First-principles data

optB88-vdW+U run on KCuHgI₄ in P222 finished: computed VBM–CBM gap = 1.31 eV
DFT-PBE run on Sc₅Al₂N₇ in C2/m finished: formation enthalpy = -1.64 eV/atom
MS2 run on Ti₃Nb₃Al₂C₄ in P3̄m1 finished: density of states within about 0.4 eV of the Fermi energy = 0.304 states/eV per atom
DFT-HSE06 run on Sn₂TiSiO₈ in I4̄m2 finished: computed smallest direct gap = 3.973 eV